Computed values

- FeTa3O6 (P63/mcm): DFT-PBE net spin moment 0.00 μB per atom
- YBS3 (P21): r²SCANh calculated electronic band gap 3.09 eV